Within r2SCAN meta-GGA, a neutral ruthenium-on-bismuth antisite defect in Sc6RuBi2 [P-62m, No. 189] (27-atom supercell, referenced to the pure elements) is found to have a ΔE_f of 1.33 eV.
Within HSE06 hybrid DFT, a neutral sulfur-site vacancy (next to 1 Mg and 3 Zn) in MgCdZn6S8 [P-42m, No. 111] (32-atom supercell, referenced to the pure elements) (remark: doubtful: it includes the strain energy of another functional's geometry) is found to have a ΔE_f of 3.90 eV.
A neutral Hf vacancy in HfIrIn [P-62m] (27-atom cell, from the pure elements) was studied in r2SCAN meta-GGA, where its ΔE_f equals 3.28 eV.
Within vdW-DF, a neutral As vacancy in As2Te5 [C2/m] (35-atom cell, As-rich) (remark: doubtful: it includes the strain energy of another functional's geometry) is found to have a ΔE_f of 0.16 eV.